First-principles data

Cu2CdI2Br2 [P2, #3] | r2SCAN+rVV10 | formation energy per atom: -0.48 eV per atom